First-principles data

* Ge3 N8 Si3 (space group P-6), +2% biaxial (0001) strain at constant perpendicular cell length: PBE lowest Γ-point phonon frequency excluding acoustic modes (imaginary reported as negative) 137.9 cm^-1
* Se1 Te1 W1, atomically thin sheet: PBE lowest Γ-point phonon frequency excluding acoustic modes (imaginary reported as negative) 136.0 cm^-1
* CuZnAs (copper zinc arsenide) (space group F-43m): PBEsol lowest Γ-point phonon frequency excluding acoustic modes (imaginary reported as negative) 104.7 cm^-1
* CuGa5Se8 (space group F-43m): SevenNet-l3i5 (machine-learned potential) lowest Γ-point phonon frequency excluding acoustic modes (imaginary reported as negative) 24.56 cm^-1
* Fe₂RuNi intermetallic (space group P4/mmm): PET-OMat-S (machine-learned potential) (remark: not the ground state) lowest Γ-point phonon frequency excluding acoustic modes (imaginary reported as negative) 97.42 cm^-1
* PtCd2Zn (space group P4/mmm): SevenNet-l3i5 (machine-learned potential) lowest Γ-point phonon frequency excluding acoustic modes (imaginary reported as negative) 80.28 cm^-1
* WSi2 (space group P4/mmm), on the lattice of FeSi2: PBEsol lowest Γ-point phonon frequency excluding acoustic modes (imaginary reported as negative) 237.8 cm^-1
* As1 Ga6 P4 Sb1 (space group Pm): PET-MAD-S 1.6+D3(BJ) (machine-learned potential) lowest Γ-point phonon frequency excluding acoustic modes (imaginary reported as negative) 53.23 cm^-1
* La₂Pd₂Cd intermetallic (space group P4/mbm): PBEsol lowest Γ-point phonon frequency excluding acoustic modes (imaginary reported as negative) 52.60 cm^-1
* CdZnTe₂ (cadmium zinc telluride) (space group P3m1), -2.4% biaxial (0001) strain at constant perpendicular cell length: PBE lowest Γ-point phonon frequency excluding acoustic modes (imaginary reported as negative) 30.98 cm^-1
* LaFe₂BiO₆ (lanthanum iron bismuth oxide) (space group R32): PET-OMat-S (machine-learned potential) lowest Γ-point phonon frequency excluding acoustic modes (imaginary reported as negative) -113.8 cm^-1
* ScAl₃C₃ (scandium aluminum carbide) (space group P6₃/mmc), uniaxial strain ε = +1% along [0001]: LDA lowest Γ-point phonon frequency excluding acoustic modes (imaginary reported as negative) 49.86 cm^-1